At the r²SCAN level, monoclinic ZnSe2O5 [C2/c] shows an electron effective mass m* of 1.60 m0.

At the r²SCAN+U+rVV10 level, Tl3CoCl5 [I4/mcm] shows an electron effective mass m* of 5.00 m0.

According to r²SCAN, orthorhombic Li7B18Cl [Amm2] has an electron effective mass m* of 0.39 m0.

According to r²SCAN+rVV10, rhombohedral PtS2 [R-3m] has an electron effective mass m* of 0.46 m0.

According to r²SCAN+rVV10, triclinic KAuI6 [P-1] has an electron effective mass m* of 0.78 m0.

According to r²SCAN+rVV10, Ta3TeIBr6 [P3m1] has an electron effective mass m* of 2.50 m0.

According to r²SCAN+rVV10, C17H11IN6 [Cc] has an electron effective mass m* of 9.80 m0.

According to r²SCAN+rVV10, triclinic C7H5LaO7S [P-1] has an electron effective mass m* of 8.20 m0.

According to r²SCAN, orthorhombic CaBi2O4 [Imma] has an electron effective mass m* of 0.75 m0.

According to r²SCAN+rVV10, orthorhombic LiBaCeS3 [Cmcm] has an electron effective mass m* of 0.59 m0.

At the r²SCAN level, monoclinic Li4PbCrO6 [C2] shows an electron effective mass m* of 26.00 m0.

According to r²SCAN, cubic ZnNiCr4S8 [F-43m] has an electron effective mass m* of 3.30 m0.

According to r²SCAN+rVV10, monoclinic C26H28Cl2N4O2RuS2 [C2] has an electron effective mass m* of 5.80 m0.

According to r²SCAN+rVV10, monoclinic FrGaS2 [C2/c] has an electron effective mass m* of 0.31 m0.

According to r²SCAN+U, monoclinic U2O5 [C2/c] has an electron effective mass m* of 2.90 m0.

According to r²SCAN+rVV10, NaMgAuTe2 [P2/c] has an electron effective mass m* of 0.55 m0.